First-principles data

PBEsol (partly with r2SCAN force constants) + T-matrix and Boltzmann transport run on zinc-blende GeSi (#216), substitutional platinum impurity at the silicon site, modeled as ordered, uncharged defects at 1E20/cm³ (remark: the same calculation in r2SCAN missed its lab check; rough, as its electronic state depends on the k-points; the real, disordered material conducts heat much less well; rough, as an atom is too loosely held to be harmonic; the force constants are rough) finished: mean phonon-defect scattering rate from the mass change alone (0.5 THz) = 0.070 ns⁻¹, mean phonon-defect scattering rate from the mass change alone (1 THz) = 1.7 ns⁻¹, mean phonon-defect scattering rate from the mass change alone (1.5 THz) = 26 ns⁻¹, mean phonon-defect scattering rate from the mass change alone (2 THz) = 190 ns⁻¹, mean phonon-defect scattering rate from the mass change alone (3 THz) = 33 ns⁻¹, mean phonon-defect scattering rate from the mass change alone (4 THz) = 34 ns⁻¹
HSE06 (partly with r2SCAN force constants) + T-matrix and Boltzmann transport run on zinc-blende aluminum phosphide, substitutional oxygen impurity at the phosphorus site, charge state -1, off-center O, free-carrier scattering neglected, defect concentration 1×10²⁰ cm⁻³ (remark: the same calculation in r2SCAN missed its lab check on dopants that give free carriers) finished: mean phonon-defect scattering rate from the mass change alone (1 THz) = 0.010 ns⁻¹, mean phonon-defect scattering rate from the mass change alone (1.5 THz) = 0.054 ns⁻¹, mean phonon-defect scattering rate from the mass change alone (2 THz) = 0.18 ns⁻¹, mean phonon-defect scattering rate from the mass change alone (3 THz) = 1.2 ns⁻¹, mean phonon-defect scattering rate from the mass change alone (4 THz) = 5.9 ns⁻¹, mean phonon-defect scattering rate from the mass change alone (6 THz) = 15 ns⁻¹
r2SCAN + T-matrix and Boltzmann transport run on wurtzite AlN (P63mc), C on Al's site, charge -1, C relaxed off the site, no free-carrier scattering, 1e20 defects/cm³ (remark: this method missed its lab check on dopants that give free carriers) finished: mean phonon-defect scattering rate from the mass change alone (2 THz) = 0.033 ns⁻¹, mean phonon-defect scattering rate from the mass change alone (3 THz) = 0.16 ns⁻¹, mean phonon-defect scattering rate from the mass change alone (4 THz) = 0.51 ns⁻¹, mean phonon-defect scattering rate from the mass change alone (6 THz) = 2.7 ns⁻¹, mean phonon-defect scattering rate from the mass change alone (8 THz) = 15 ns⁻¹, mean phonon-defect scattering rate from the mass change alone (12 THz) = 57 ns⁻¹
PBEsol (partly with r2SCAN force constants) + T-matrix and Boltzmann transport run on wurtzite ZnO (P63mc), La on Zn's site, charge +1, no free-carrier scattering, 1e20 defects/cm³ (remark: the same calculation in r2SCAN missed its lab check on dopants that give free carriers; the longest shear waves are probably too slow) finished: mean phonon-defect scattering rate from the mass change alone (0.5 THz) = 0.017 ns⁻¹, mean phonon-defect scattering rate from the mass change alone (1 THz) = 0.31 ns⁻¹
r2SCAN + T-matrix and Boltzmann transport run on 3C-silicon carbide (#216), substitutional erbium impurity at the silicon site, 1E20 defects/cc, defect charge -1, free-carrier scattering off (remark: this method missed its lab check on dopants that give free carriers) finished: mean phonon-defect scattering rate from the mass change alone (2 THz) = 2.4 ns⁻¹, mean phonon-defect scattering rate from the mass change alone (3 THz) = 26 ns⁻¹, mean phonon-defect scattering rate from the mass change alone (4 THz) = 370 ns⁻¹, mean phonon-defect scattering rate from the mass change alone (6 THz) = 160 ns⁻¹, mean phonon-defect scattering rate from the mass change alone (8 THz) = 68 ns⁻¹, mean phonon-defect scattering rate from the mass change alone (12 THz) = 62 ns⁻¹
r2SCAN + T-matrix and Boltzmann transport run on zinc-blende indium phosphide (#216), substitutional rhenium impurity at the indium site, neutral defects at 1e20 cm⁻³ (remark: this method missed its lab check) finished: mean phonon-defect scattering rate from the mass change alone (0.5 THz) = 0.022 ns⁻¹, mean phonon-defect scattering rate from the mass change alone (1 THz) = 0.65 ns⁻¹, mean phonon-defect scattering rate from the mass change alone (1.5 THz) = 16 ns⁻¹, mean phonon-defect scattering rate from the mass change alone (2 THz) = 21 ns⁻¹, mean phonon-defect scattering rate from the mass change alone (3 THz) = 12 ns⁻¹
r2SCAN + T-matrix and Boltzmann transport run on monoclinic HfO2 (P21/c), Al on Hf's site, charge +1, no free-carrier scattering, 1e20 defects/cm³ (remark: this method missed its lab check on dopants that give free carriers; the host's anharmonic force constants fit less well than usual) finished: mean phonon-defect scattering rate from the mass change alone (1.5 THz) = 0.73 ns⁻¹, mean phonon-defect scattering rate from the mass change alone (2 THz) = 2.2 ns⁻¹, mean phonon-defect scattering rate from the mass change alone (3 THz) = 13 ns⁻¹, mean phonon-defect scattering rate from the mass change alone (4 THz) = 37 ns⁻¹, mean phonon-defect scattering rate from the mass change alone (6 THz) = 51 ns⁻¹, mean phonon-defect scattering rate from the mass change alone (8 THz) = 19 ns⁻¹
PBEsol (partly with r2SCAN force constants) + T-matrix and Boltzmann transport run on beta-gallium oxide (#12), substitutional titanium impurity at the gallium site, Ga_oct site, charge state +1, n_def = 1 × 10²⁰ cm⁻³, scattering by free carriers not included (remark: the same calculation in r2SCAN missed its lab check on dopants that give free carriers; the change in the bonds probably reaches beyond the atoms calculated; the longest shear waves are probably too slow) finished: mean phonon-defect scattering rate from the mass change alone (1 THz) = 0.0089 ns⁻¹
PBEsol (partly with r2SCAN force constants) + T-matrix and Boltzmann transport run on bixbyite indium oxide, substitutional cobalt impurity at the indium site, In site with S₆ symmetry, neutral charge state, defect concentration 1 × 10²⁰ cm⁻³ (remark: the same calculation in r2SCAN missed its lab check) finished: mean phonon-defect scattering rate from the mass change alone (0.5 THz) = 0.0040 ns⁻¹, mean phonon-defect scattering rate from the mass change alone (1 THz) = 0.062 ns⁻¹, mean phonon-defect scattering rate from the mass change alone (1.5 THz) = 0.31 ns⁻¹, mean phonon-defect scattering rate from the mass change alone (2 THz) = 1.1 ns⁻¹, mean phonon-defect scattering rate from the mass change alone (3 THz) = 10 ns⁻¹, mean phonon-defect scattering rate from the mass change alone (4 THz) = 23 ns⁻¹
r2SCAN + T-matrix and Boltzmann transport run on C (Fd-3m), Y on C's site, neutral, 1 unpaired electron, 1e20 defects/cm³ (remark: this method missed its lab check; leaves out scattering by the defect's spin or reorientation; rough, as a distortion around the defect is nearly unstable) finished: mean phonon-defect scattering rate from the mass change alone (4 THz) = 2.7 ns⁻¹, mean phonon-defect scattering rate from the mass change alone (6 THz) = 29 ns⁻¹, mean phonon-defect scattering rate from the mass change alone (8 THz) = 410 ns⁻¹, mean phonon-defect scattering rate from the mass change alone (12 THz) = 160 ns⁻¹, mean phonon-defect scattering rate from the mass change alone (16 THz) = 67 ns⁻¹, mean phonon-defect scattering rate from the mass change alone (24 THz) = 76 ns⁻¹
r2SCAN + T-matrix and Boltzmann transport run on indium gallium zinc oxide (#160), substitutional yttrium impurity at the gallium site, modeled as ordered, uncharged defects at 1E20/cm³ (remark: this method missed its lab check; the real, disordered material conducts heat much less well) finished: mean phonon-defect scattering rate from the mass change alone (0.5 THz) = 0.00043 ns⁻¹, mean phonon-defect scattering rate from the mass change alone (1 THz) = 0.0069 ns⁻¹, mean phonon-defect scattering rate from the mass change alone (1.5 THz) = 0.038 ns⁻¹, mean phonon-defect scattering rate from the mass change alone (2 THz) = 0.12 ns⁻¹, mean phonon-defect scattering rate from the mass change alone (3 THz) = 0.26 ns⁻¹, mean phonon-defect scattering rate from the mass change alone (4 THz) = 2.3 ns⁻¹
HSE06 (partly with r2SCAN force constants) + T-matrix and Boltzmann transport run on zinc-blende gallium phosphide (#216), substitutional tin impurity at the gallium site, 1E20 defects/cc, defect charge +1, free-carrier scattering off (remark: the same calculation in r2SCAN missed its lab check on dopants that give free carriers) finished: mean phonon-defect scattering rate from the mass change alone (0.5 THz) = 0.0045 ns⁻¹, mean phonon-defect scattering rate from the mass change alone (1 THz) = 0.089 ns⁻¹, mean phonon-defect scattering rate from the mass change alone (1.5 THz) = 0.69 ns⁻¹, mean phonon-defect scattering rate from the mass change alone (2 THz) = 4.8 ns⁻¹, mean phonon-defect scattering rate from the mass change alone (3 THz) = 33 ns⁻¹
r2SCAN + T-matrix and Boltzmann transport run on α-alumina, substitutional tantalum impurity at the aluminum site, 1E20 defects/cc, defect charge +2, free-carrier scattering off (remark: this method missed its lab check on dopants that give free carriers) finished: mean phonon-defect scattering rate from the mass change alone (2 THz) = 4.0 ns⁻¹, mean phonon-defect scattering rate from the mass change alone (3 THz) = 61 ns⁻¹, mean phonon-defect scattering rate from the mass change alone (4 THz) = 560 ns⁻¹, mean phonon-defect scattering rate from the mass change alone (6 THz) = 88 ns⁻¹, mean phonon-defect scattering rate from the mass change alone (8 THz) = 70 ns⁻¹, mean phonon-defect scattering rate from the mass change alone (12 THz) = 43 ns⁻¹
r2SCAN + T-matrix and Boltzmann transport run on silicon-I, substitutional chlorine atom, 1E20 defects/cc, defect charge +1, free-carrier scattering off (remark: this method missed its lab check on dopants that give free carriers; rough, as its electronic state depends on the k-points; rough, as an atom is too loosely held to be harmonic; its structure depends on the supercell's size) finished: mean phonon-defect scattering rate from the mass change alone (1 THz) = 0.0018 ns⁻¹, mean phonon-defect scattering rate from the mass change alone (1.5 THz) = 0.010 ns⁻¹, mean phonon-defect scattering rate from the mass change alone (2 THz) = 0.036 ns⁻¹, mean phonon-defect scattering rate from the mass change alone (3 THz) = 0.33 ns⁻¹, mean phonon-defect scattering rate from the mass change alone (4 THz) = 2.4 ns⁻¹, mean phonon-defect scattering rate from the mass change alone (6 THz) = 3.1 ns⁻¹
HSE06 (partly with r2SCAN force constants) + T-matrix and Boltzmann transport run on aluminum antimonide (#216), substitutional copper impurity at the aluminum site, 1E20 defects/cc, defect charge -2, free-carrier scattering off (remark: the same calculation in r2SCAN missed its lab check on dopants that give free carriers) finished: mean phonon-defect scattering rate from the mass change alone (0.5 THz) = 0.0058 ns⁻¹, mean phonon-defect scattering rate from the mass change alone (1 THz) = 0.13 ns⁻¹, mean phonon-defect scattering rate from the mass change alone (1.5 THz) = 1.6 ns⁻¹, mean phonon-defect scattering rate from the mass change alone (2 THz) = 7.7 ns⁻¹, mean phonon-defect scattering rate from the mass change alone (3 THz) = 5.2 ns⁻¹
PBEsol (partly with r2SCAN force constants) + T-matrix and Boltzmann transport run on MgO (Fm-3m), C on Mg's site, charge -2, 2 unpaired electrons, C relaxed off the site, like an interstitial beside a vacancy, no free-carrier scattering, 1e20 defects/cm³ (remark: the same calculation in r2SCAN missed its lab check on dopants that give free carriers; leaves out scattering by the defect's spin or reorientation) finished: mean phonon-defect scattering rate from the mass change alone (2 THz) = 0.024 ns⁻¹, mean phonon-defect scattering rate from the mass change alone (3 THz) = 0.12 ns⁻¹, mean phonon-defect scattering rate from the mass change alone (4 THz) = 0.40 ns⁻¹, mean phonon-defect scattering rate from the mass change alone (6 THz) = 2.1 ns⁻¹, mean phonon-defect scattering rate from the mass change alone (8 THz) = 9.9 ns⁻¹, mean phonon-defect scattering rate from the mass change alone (12 THz) = 14 ns⁻¹
PBEsol (partly with r2SCAN force constants) + T-matrix and Boltzmann transport run on cubic BAs (F-43m), F on As's site, charge -1, 1 unpaired electron, F relaxed off the site, no free-carrier scattering, 1e20 defects/cm³ (remark: the same calculation in r2SCAN missed its lab check on dopants that give free carriers; leaves out scattering by the defect's spin or reorientation) finished: mean phonon-defect scattering rate from the mass change alone (1.5 THz) = 0.13 ns⁻¹, mean phonon-defect scattering rate from the mass change alone (2 THz) = 0.40 ns⁻¹, mean phonon-defect scattering rate from the mass change alone (3 THz) = 2.0 ns⁻¹, mean phonon-defect scattering rate from the mass change alone (4 THz) = 7.8 ns⁻¹, mean phonon-defect scattering rate from the mass change alone (6 THz) = 46 ns⁻¹, mean phonon-defect scattering rate from the mass change alone (8 THz) = 51 ns⁻¹
r2SCAN + T-matrix and Boltzmann transport run on c-boron nitride, substitutional aluminum impurity at the boron site, neutral defects at 1e20 cm⁻³ (remark: this method missed its lab check) finished: mean phonon-defect scattering rate from the mass change alone (3 THz) = 0.039 ns⁻¹, mean phonon-defect scattering rate from the mass change alone (4 THz) = 0.13 ns⁻¹, mean phonon-defect scattering rate from the mass change alone (6 THz) = 0.85 ns⁻¹, mean phonon-defect scattering rate from the mass change alone (8 THz) = 3.8 ns⁻¹, mean phonon-defect scattering rate from the mass change alone (12 THz) = 57 ns⁻¹, mean phonon-defect scattering rate from the mass change alone (16 THz) = 80 ns⁻¹
r2SCAN + T-matrix and Boltzmann transport run on zinc-blende GaAs (F-43m), P on As's site, neutral, 1e20 defects/cm³ (remark: this method missed its lab check) finished: mean phonon-defect scattering rate from the mass change alone (0.5 THz) = 0.0042 ns⁻¹, mean phonon-defect scattering rate from the mass change alone (1 THz) = 0.074 ns⁻¹, mean phonon-defect scattering rate from the mass change alone (1.5 THz) = 0.46 ns⁻¹, mean phonon-defect scattering rate from the mass change alone (2 THz) = 2.6 ns⁻¹, mean phonon-defect scattering rate from the mass change alone (3 THz) = 10 ns⁻¹, mean phonon-defect scattering rate from the mass change alone (4 THz) = 3.4 ns⁻¹